Calculated properties

Compound, Space group, System, Method, Remark, Enthalpy of formation [eV per atom], measured
In3Se2, R-3m, -, MS1, -, -0.34, -
tetragonal CdBa4O5, "I4/m, no. 87", -, GGA-PBEsol, -, -2.24, -
orthorhombic Au5PtCoFe, "Pmm2, no. 25", -, r2SCAN meta-GGA, doubtful: it includes the strain energy of another functional's geometry, 0.10, -
orthorhombic SnMoSe4, "Imm2, no. 44", -, rev-vdW-DF2, -, -0.22, -
rhombohedral TaNb3C3, "R3m, no. 160", -, r2SCAN meta-GGA, -, -0.69, -
orthorhombic Ru2LaCP, "Cmcm, no. 63", -, OFR2, doubtful: it includes the strain energy of another functional's geometry, -0.71, -
cubic InSr, "Pm-3m, no. 221", -, MS1, -, -0.47, -
orthorhombic HfCu2Cs2Te4, "C222, no. 21", -, HSE06 hybrid DFT, -, -0.86, -
Hf10In6N, P-31m, -, GGA-PBEsol, -, -0.40, -
monoclinic Cu2TiScSi2, "P21/m, no. 11", -, PET-OMAD-S (machine-learned potential), -, -0.65, -
hexagonal AlTaHf, "P63/mmc, no. 194", -, DFT-LDA, -, -0.25, -
rutile-type silica, -, -, GGA-PBEsol, -, -2.82, "formation enthalpy = -874.4 kJ/mol (stishovite, 298 K)"
CuAl3P2Te2, P-4m2, -, r2SCAN meta-GGA, -, -0.55, -
cubic IrCuCs2Cl6, "Fm-3m, no. 225", -, MACE-MPA-0 (machine-learned potential), -, -1.14, -
rhombohedral Co3PO7, "R3m, no. 160", -, GGA-PBEsol, not the ground state, -1.30, -
tetragonal In6NiCuPd4, "I4/mmm, no. 139", -, r2SCAN meta-GGA, -, -0.39, -
cubic PbYb3C, "Pm-3m, no. 221", -, r²SCAN+rVV10, -, -0.33, -
trigonal Bi2Ti3ScP2, "P3m1, no. 156", "26% unlike-species pairs, P3m1 ordering", rMS-RPBEl, doubtful: it includes the strain energy of another functional's geometry, -0.84, -
tetragonal Sn2Cu3Sb, "P4/mmm, no. 123", -, PET-OMAD-S (machine-learned potential), -, 0.22, -
tetragonal Al3Ni2Nb, "P4/mmm, no. 123", -, rMS-RPBEl, -, -0.58, -
monoclinic CdPb5Se6, "C2/m, no. 12", -, SCAN, doubtful: it includes the strain energy of another functional's geometry, -0.59, -
triclinic GaPdCl6, "P-1, no. 2", -, GAM, doubtful: it includes the strain energy of another functional's geometry, -0.57, -
Cd4SSe3, Amm2, -, GGA-PBEsol, -, -0.57, -
Mo2Ru3Ni3, P-6m2, -, HSE06 hybrid DFT, doubtful: it includes the strain energy of another functional's geometry, 0.03, -